freestanding (110)-oriented tetragonal Hf$_{0.5}$Zr$_{0.5}$O$_{2}$ (P42/nmc) thin film with a thickness of 6 cation layers, top and bottom each with 1 replacement(s) of one O by 2 Cl per 26 Å² cell, alternating atomic layers of Hf and Zr, (hkl) in the 3.6 × 3.6 × 5.2 Å setting; LDA on r2SCAN+rVV10 geometries (remark: not checked against measurements; the film left that phase as it relaxed, and what it became depends on the search; the bare film is only metastable); ΔE$_{rxn}$ per O exchanged for 2 Cl (clean-slab reference, HCl consumed, H$_{2}$O formed, negative if favored) -2.305 eV
a free-standing (011) film of 8 cation layers cut from polar orthorhombic (Pca21) ZrO2, polar axis c, with 1 × (F⁻ added on the positive face and O replaced by F on the negative face) per 38 Å² cell; r2SCAN on r2SCAN+rVV10 geometries (remark: not checked against measurements; the bare film is only metastable); ΔE$_{rxn}$ per surface charge pair for bare slab + HF → modified slab + H$_{2}$O -3.762 eV
slab model of the antipolar orthorhombic Pbca HfO$_{2}$ (100) surface (free-standing, 6 cation layers), indices based on a 10.0 × 5.2 × 5.0 Å unit cell, F substituted for 1 O per 26 Å² on each face, 2 F per O removed; one-shot HSE06 on r2SCAN+rVV10 orbitals and geometries (remark: not checked against measurements; the bare film is only metastable); ΔE$_{rxn}$ per O exchanged for 2 F (clean-slab reference, HF consumed, H$_{2}$O formed, negative if favored) -2.506 eV; ionisation energy change ΔIE from the bare film (bulk band-edge reference, two-face average) 1.23 eV